Mg₂AuN in No. 166; MS2; DOS within ~0.2 eV of EF: 0.175 states/eV per atom; mean magnitude of the group velocity on the Fermi surface: 6.020 10⁵ m/s